First-principles data

At the EAM (force field) level, CoPd2Ni3 [C2] shows a bulk modulus of 148 GPa.

According to GGA-PBEsol, B2 RuGa has a bulk modulus of 230 GPa.

According to SevenNet-l3i5 (machine-learned potential), BaCaZr2O6 [P4/mmm] (at the lattice parameters of BaSrZr2O6) has a bulk modulus of 145 GPa.

According to PET-OMat-S (machine-learned potential), RbSn2AsBr2 [P-6m2] has a bulk modulus of 25 GPa.

According to PET-OMat-S (machine-learned potential), InGaAlN3 [P3m1] has a bulk modulus of 153 GPa.

According to PET-OMat-S (machine-learned potential), PbGeCl4 [R-3m] has a bulk modulus of 40 GPa.

At the CHGNet 0.3.0 (machine-learned potential) level, Pr2PdO4 [I4/mmm] shows a bulk modulus of 119 GPa.

According to MACE-MPA-0 (machine-learned potential), MgBi2TiO6 [R-3] has a bulk modulus of 99 GPa.

At the GGA-PBE level, double perovskite Cs2AgSbBr6 [Fm-3m] shows a bulk modulus of 21 GPa.

At the MACE-MPA-0 (machine-learned potential) level, MgAuAl [F-43m] shows a bulk modulus of 66 GPa.

According to MACE-MPA-0 (machine-learned potential), Pb2Zr7O16 [R-3] has a bulk modulus of 181 GPa.

According to PET-MAD-S 1.6 (machine-learned potential), YGa2InN4 [P2/m] has a bulk modulus of 195 GPa.

At the PET-OMAD-S (machine-learned potential) level, In6MoO12 [R-3] shows a bulk modulus of 158 GPa.

According to PET-OMat-S (machine-learned potential), Al4P2AsSb [R3m] has a bulk modulus of 66 GPa.

According to PET-OMAD-S (machine-learned potential), Ta3Sn [Pm-3n] has a bulk modulus of 179 GPa.

According to GFN1-xTB (tight binding), Ti5MoC6 [C2/m] has a bulk modulus of 253 GPa.